Calculated properties

## SrPt<sub>2</sub>Zn<sub>3</sub> (P6/mmm)
DFT (r2SCAN) results
mass per unit volume: 10.17 g/cm³
cohesive energy (E<sub>coh</sub>): 3.59 eV per atom
D(E<sub>F</sub>): 0.38 per eV per atom

## SrPt2Cd2 (P4/mmm)
phonons alone in r2SCAN, at 300 K results
electronic mean free path ℓ at T = 300 K calculated with r²SCAN: 16.4 nm

## Y<sub>2</sub>IrIn<sub>8</sub> (P4/mmm)
DFT (r2SCAN) results
mean atomic volume: 23.5 Å^3/atom

## YSiTe<sub>3</sub> (R-3)
optB86b-vdW results
mean atomic volume: 32.6 Å^3/atom

## KGe<sub>2</sub>I<sub>5</sub> (I4/mcm)
r2SCAN+rVV10 results
highest hole effective mass in any crystal direction: 2.78 m0
VB1–VB2 splitting at the VBM: 0.26 eV
minimum energy separation to the next conduction band for states near the CBM: 0.70 eV
smallest separation ΔE<sub>min</sub> to the next band for near-edge hole states: 0.01 eV

## ThMgGa (P-62m)
DFT (r2SCAN) results
formation energy from the elements: -0.39 eV per atom

## Rb2PtI6 (Fm-3m)
r2SCAN+rVV10 with independent particles and r2SCAN+rVV10's gap results
high-frequency dielectric constant ε<sub>∞</sub> in the independent-particle approximation: 6.70
polarization-dependent absorption edge shift: 0.00 eV

## 4H-PbI2 (P63mc)
rev-vdW-DF2 results
magnetic moment per atom: 0.00 μB per atom